We ran r2SCAN meta-GGA on Nd-doped polar orthorhombic ZrO₂ (Pca2₁) with Nd on 6.25% of cation sites and charge-compensating vacancies on 1.56% of O sites (epitaxially strained to the (111) plane of the polar phase at +2% biaxial strain, in its own lowest-energy orientation, single Zr₃₀Nd₂O₆₃ SQS) (remark: not checked against measurements) and found that its energy relative to the polar Pca21 film is 0.0 meV per formula unit.
When the band of the O-H stretch of OH bonded to Si (2 modes per cell) at the reacting site before the step O-H* + SiMe3(NEt2) → O-SiMe2(NEt2)* + CH4 on amorphous SiO₂ with a surface OH density of 4.1 nm⁻² (cell covering 1.5 square nanometres) is calculated with rev-vdW-DF2 (remark: such values missed their lab check in r2SCAN+rVV10; one small patch, and a learned potential made the glass), the harmonic wavenumber (intensity-weighted mean) is 3716 cm-1.
When Br_S-doped HfS₂ (P-3m1) at 1.04% site fraction, 3.1×10²⁰ Br/cm³ (bulk layered structure, periodically repeated neutral impurities, r2SCAN+rVV10 lattice of the pure host, spin-orbit coupling not included) is calculated with LAK on r2SCAN+rVV10 geometries (remark: the same calculation in HSE06 missed its lab check), the optical effective mass along c (undoped host with as many electrons in rigid bands) is 2.93 m_e and the optical effective mass perpendicular to c (undoped host with as many electrons in rigid bands) is 0.507 m_e.
We ran LAK on r2SCAN geometries on an O atom (bonded to 2 Ga and 1 Zn; 3.09 Å from the defect) at an O vacancy with one H 3.9 Å away (charge -1; as H on metal; the missing O was bonded to 1 Ga and 3 Zn; the metals nearest to the vacant site are Ga at 1.6 Å, Zn at 1.6 Å, Ga at 2.0 Å, Ga at 3.2 Å and Ga at 3.3 Å) in amorphous InGaZnO_x (In/Ga/Zn molar ratio 1/3/2) (remark: such values missed their lab check; a learned potential made the glass; it may ionize in a larger cell; metals trap two of the electrons, and in HSE06 such forms are almost never as stable as charge +1) and found that its quadrupole coupling C_Q of ¹⁷O is 3.87 MHz.
We ran harmonic transition-state theory on r2SCAN+rVV10//rev-vdW-DF2 on the reaction Mo(CH3C(CH2)(CH3)N)((CH3)3CN)(N(CH3)2)2* → Mo((CH3)3CN)(N(CH3)2)2* + CH3C(CH2)(CH3)N* on Si-terminated Mo5Si3(110) (remark: the same calculation in rev-vdW-DF2 missed its lab check on barriers) and found that its log10 of the forward rate constant in s⁻¹ (200 °C) is 3.4, its log10 of the forward rate constant in s⁻¹ (300 °C) is 5.5, its log10 of the forward rate constant in s⁻¹ (400 °C) is 7.0 and its log10 of the backward rate constant in s⁻¹ (300 °C, per site at unit coverages) is -6.2.
When gaseous SFCl (name: chlorofluorosulfur) is calculated with G0W0@ωB97X-D3(BJ)//ωB97X-D3(BJ), the binding energy of occupied level 7 (counted from the highest, with levels of like energy grouped) is 17.8 eV.
When the recoil ejection of Ga from the surface of clean GaP(110) (outward normal impulse on the gallium atom, bound to the surface via 3 phosphorus neighbors and recessed 0.60 Å from the highest atom, recoil energy 7.103 eV, one trajectory in a 1.25 nm² cell at 0 K) is calculated with r2SCAN molecular dynamics, the force pulling the Ga back (at 13.39 fs) is 2.36 eV/Å, the force pulling the Ga back (at 24.66 fs) is 2.85 eV/Å, the force pulling the Ga back (at 40.1 fs) is 1.27 eV/Å, the force pulling the Ga back (at 54.31 fs) is 0.71 eV/Å, the force pulling the Ga back (at 72.34 fs) is 0.88 eV/Å and the force pulling the Ga back (at 91.89 fs) is 1.07 eV/Å.
When an ordered monolayer of the carboxylic acid C12H22O2 (R-COOH → RCOO* + H*, R = undec-10-enyl, H* on a surface anion) on bare rutile TiO₂(110) is calculated with rev-vdW-DF2 (remark: this kind of calculation missed its lab check; sensitive to the slab's thickness; at one density or more, not every molecule is bonded to the surface; at one density or more, protons moved, so the layer isn't quite the equation's product), the packing density with the lowest energy per molecule (out of 2.61, 3.49 and 5.23) is 2.61 molecules/nm².
When the Sn_{Si}-Crᵢ associate in Si (charge +1, spin 5/2, about C2v symmetry, nucleus: Si with 4 Si at 2.33 to 2.42 Å and 1 Cr at 2.48 Å, 2.48 Å from the atom with the most spin, mean of 2 alike) is calculated with DD-PBE0 on HSE06 geometries (remark: the isotropic part lacks core polarization), the isotropic ²⁹Si hyperfine coupling a is 6.58 MHz and the axial ²⁹Si hyperfine coupling b (A∥ = a + 2b) is 0.88 MHz.
We ran r2SCAN+rVV10 on a shorted TiN/KNbO₃/TiN ferroelectric capacitor (tetragonal P4mm film, all layers (001)-oriented) (16 cation planes thick, ending in NbO2 below and KO above, rock-salt TiN strained to fit the film, started as one domain, polarized away from the top interface, planes counted from the interface that the polarization points away from) (remark: not checked against measurements; the electrode is strained by up to 6.0%) and found that its mean cation Bader charge in cation plane 7 is 0.83 e, its mean cation Bader charge in cation plane 8 is 2.84 e, its mean cation Bader charge in cation plane 9 is 0.83 e, its mean cation Bader charge in cation plane 10 is 2.84 e, its mean cation Bader charge in cation plane 11 is 0.83 e and its mean cation Bader charge in cation plane 12 is 2.84 e.
When the reaction CHCHCC* → C2H2* + C2* on Al/Cu-terminated η2-CuAl(001) (axes b < c < a) is calculated with rev-vdW-DF2 (remark: not checked against measurements), the reaction energy (each species adsorbed separately) is 0.43 eV.
When Pt on Zr's site in monoclinic ZrO2 in P21/c (net spin 1 μB at charge +1 and 0 μB at charge 0) is calculated with r2SCAN meta-GGA (remark: such values missed their lab check), the effective phonon energy (charge +1, along the +1/0 configuration coordinate) is 40 meV, the relaxation energy (charge 0, from the geometry of charge +1) is 0.74 eV, the Huang Rhys factor (charge 0, from the geometry of charge +1) is 14, the effective phonon energy (charge 0, along the +1/0 configuration coordinate) is 44 meV and the emission width at 0 K (electron capture at charge +1) is 0.50 eV.